First-principles data

We ran hybrid DFT (HSE06) on the V_Ga× defect (site 1 of 4) in Ga₅CuTe₈ [No. 5] (cell size N_atoms = 42) and found that its computed largest gap near E_F is 0.871 eV and its computed E_gap (HOMO-LUMO) is 0.000 eV.
We ran hybrid DFT (HSE06) on ordered Zr₃Se₀.₅S₁.₅ [No. 38] and found that its heat of formation is -1.34 eV per atom.
When NbHf₃VC₅ [No. 44] is calculated with DFT (PBEsol), the incompressibility is 270 GPa.
We ran HSE06+D3(BJ) on the V_Zr× defect in ZrBr₂I₂ [No. 2] (cell size N_atoms = 30) and found that its computed largest gap near E_F is 1.677 eV and its computed E_gap (HOMO-LUMO) is 1.677 eV.
We ran DFT (r2SCAN) on Ti3In [Pmmn] and found that its a is 4.786 angstrom, its cell length b is 5.709 angstrom, its unit cell dimension c is 5.275 angstrom, its ρ is 5.954 g cm⁻³, its average nearest-neighbor distance is 2.836 angstrom and its shortest interatomic contact is 2.817 angstrom.
When the V_Mo× defect (next to 8 Mo) in RuMo₈ [No. 139] (cell size N_atoms = 27) is calculated with hybrid DFT (HSE06), the density of states N(E) averaged over approximately E_F ± 0.4 eV is 0.568 states/eV per atom.
When ordered Cd₀.₄Hg₀.₆S₀.₄Te₀.₆ [No. 160] is calculated with SevenNet-0 (machine-learned potential), the single-crystal elastic constant C44 is 8.04 GPa, the polycrystalline Poisson's ratio ν (Hill average) is 0.385, the longitudinal sound velocity v_l (polycrystalline) is 2.709 km s⁻¹, the transverse wave speed c_T in a polycrystalline solid is 1.171 km s⁻¹ and the θ_D from the mean sound velocity is 123.5 K.
When Al₂InAs₃ [No. 31] is calculated with DFT (r2SCAN), the heat of formation is -0.54 eV per atom.
We ran r2SCAN+D3(BJ)-ATM+SOC on the N_S defect (site 3 of 5) in W₃NbS₅Te₃ [No. 156] (1 out of 15) and found that its substitution energy is 1.90 eV.
When the Fe_Ni× defect (site 3 of 3) in Ni₅Pd₂Fe [No. 55] (32-atom supercell, elemental reference states) is calculated with DFT (PBEsol), the defect formation enthalpy ΔH_f is -0.04 eV.
We ran DFT (PBEsol) on MoBiF6 [R-3] and found that its single-crystal elastic constant C44 is 25.80 GPa, its highest spin magnetic moment among all atomic sites is 1.903 μB, its polycrystalline Poisson's ratio ν (Hill average) is 0.032, its longitudinal sound velocity v_l (polycrystalline) is 2.233 km s⁻¹, its transverse wave speed c_T in a polycrystalline solid is 1.552 km s⁻¹ and its θ_D from the mean sound velocity is 194.3 K.
We ran DFT (r2SCAN) on Al₆N₅As [No. 157] and found that its V/N is 11.9 Å^3/atom.